Calculated properties

Calculations on Cl diffusion along the coincidence interface of Ir(111) with bcc Ta(110) (coincidence lattice with 6:5 surface cells, θ = 19.5°, ε(Ta) = 0.8%, -1.3%) with RPBE (remark: the same calculation in r2SCAN missed its lab check; an idealized interface; metastable, as the host can rebuild around the defect) yield an activation energy including any defect formation (along [-101]) of 2.69 eV, an activation energy including any defect formation (along [1-21]) of 2.93 eV, an activation energy in the easiest direction minus the bulk's of -0.29 eV and an activation energy in the easiest direction minus the bulk's, plus the segregation energy of -1.91 eV.
With DFT (r2SCAN), we obtain for Pd substituted at the Ta position in non-crystalline Ni50Ta50 (unweighted average over sites) (remark: this method missed its lab check; a learned potential made the glass; only 2 sites gave a value; sites were chosen for an easy hop of the host's atom) an activation energy of the vacancy hop relative to Ta's own (barrier difference less binding) of 0.41 eV.
With binary-encounter-Bethe (BEB) theory on G0W0 levels//ωB97X-D3(BJ), we obtain for gaseous Hf(NEtMe)4 (name: tetrakis(ethylmethylamido)hafnium (TEMAH)) (remark: not checked against measurements) a peak total electron-impact ionization cross section of 52.8 Å² and an electron energy at the peak of the ionization cross section of 72 eV.
With TASK on r²SCAN geometries, we obtain for Br_S-doped cubic ZnS (F-43m) at 6.25% S-site occupancy (1.6×10^21 cm^-3) (periodic neutral impurities, r2SCAN lattice of the undoped host, spin-orbit coupling neglected) (remark: the same calculation in HSE06 missed its lab check; the mass is rough, as the band is strongly mixed; the sampled k-points may miss some valleys) an optical effective mass of the electrons of 0.424 m_e and a unscreened plasma energy of 2.28 eV.